amorphous Si71P29 oxide; r²SCAN+rVV10 (remark: a learned potential made the glass); harmonic heat capacity (100 K) 0.265 J/(g K); harmonic heat capacity (150 K) 0.412 J/(g K); harmonic heat capacity (200 K) 0.537 J/(g K); harmonic heat capacity (250 K) 0.642 J/(g K); harmonic heat capacity (300 K) 0.731 J/(g K); harmonic heat capacity (400 K) 0.868 J/(g K)
a-Te79Ge13Sb8; r²SCAN+rVV10 (remark: a learned potential made the glass); harmonic heat capacity (500 K) 0.206 J/(g K); harmonic heat capacity (600 K) 0.207 J/(g K)
amorphous SiO2-doped In2O3 (13.1 mol% SiO2); r²SCAN+rVV10 (remark: a learned potential made the glass); harmonic heat capacity (100 K) 0.169 J/(g K); harmonic heat capacity (150 K) 0.243 J/(g K); harmonic heat capacity (200 K) 0.300 J/(g K); harmonic heat capacity (250 K) 0.341 J/(g K); harmonic heat capacity (300 K) 0.371 J/(g K); harmonic heat capacity (400 K) 0.408 J/(g K)
a-Al0.5Ba0.24Hf0.18La0.08OxNy (N/(N+O) = 0.22); r²SCAN+rVV10 (remark: a learned potential made the glass); harmonic heat capacity (500 K) 0.461 J/(g K); harmonic heat capacity (600 K) 0.479 J/(g K)